DFT results

[LDA] ScZrTi2Sb2 (I4mm, tetragonal): atomic volume = 19.6 Å^3/atom
[BEEF-vdW] NiIn2S4 (C2/m, monoclinic): enthalpy of formation = -0.47 eV/atom
[TASK] MgHgZn2S4 (P3m1): harmonic mean of the directional hole effective masses = 0.615 m_e
[r2SCAN-L] NbV2In3 (C2/m, monoclinic): enthalpy of formation = 0.18 eV/atom
[PBEsol] MgPbSn4Se3S3 (P2/m, monoclinic): Hill shear modulus = 28.72 GPa, VRH Young's modulus = 72.98 GPa, highest phonon frequency at q = 0 for the cell used in the calculation = 225.6 cm^-1, VRH Poisson's ratio = 0.271, longitudinal wave velocity of the polycrystalline aggregate = 3.951 km s⁻¹, polycrystalline transverse sound velocity = 2.215 km s⁻¹
[WC] NaAlS2 (P-3m1, trigonal) (remark: doubtful): harmonic mean of the directional hole effective masses = 0.777 m_e
[SOGGA11] Ag2PtCuAl2 (C2, monoclinic): density of states within about 0.2 eV of the Fermi energy = 0.363 states/eV per atom
[r2SCAN] InAl3P3As (P3m1): calculated density = 3.375 g cm⁻³, average nearest-neighbor distance ⟨dNN⟩ = 2.407 Å, unit-cell edge length a = 3.973 Å, unit cell dimension c = 13.09 Å, mean distance between the aluminum site and the 4 closest atoms = 2.418 Å
[WC] A15 Nb3Sn (Pm-3n), -0.8% uniaxial strain along [001]: density of states within about 0.2 eV of the Fermi energy = 1.403 states/eV per atom
[PBEsol] Hf2IrSi2 (Immm, orthorhombic): density of states within about 0.2 eV of the Fermi energy = 0.530 states/eV per atom, Hill shear modulus = 108.6 GPa, VRH Young's modulus = 275.2 GPa, VRH Poisson's ratio = 0.267, longitudinal wave velocity of the polycrystalline aggregate = 5.218 km s⁻¹, polycrystalline transverse sound velocity = 2.943 km s⁻¹
[SCAN] InZrCu4 (F-43m, cubic) (remark: doubtful: it includes the strain energy of another functional's geometry): enthalpy of formation = -0.19 eV/atom
[r2SCAN] BaMgAsF (P4/nmm, tetragonal), on the lattice of BaMgPF: average nearest-neighbor distance ⟨dNN⟩ = 2.638 Å, mean distance between the arsenic site and the 4 closest atoms = 2.653 Å